compound	symmetry	theory	magnetization M [Bohr magnetons per atom]
PbNi(SeO4)2	R-3	r2SCAN+U	0.2
Heusler Ni2MnGe	Fm-3m	DFT-r2SCAN	1.1
europium rhenium hydride EuReH9	Cmcm	DFT-r2SCAN	0.6
intermetallic RhPt2	Immm	DFT-r2SCAN	0.7
Li2CoMn(PO4)2	P21/m	r2SCAN+U	0.0
intermetallic Sr2Ca6Mg	P-6m2	DFT-r2SCAN	0.0
rubidium neptunium fluoride Rb2NpF6	Cmcm	DFT-r2SCAN	0.0
lanthanum scandium germanide La3ScGe2	Immm	DFT-r2SCAN	0.4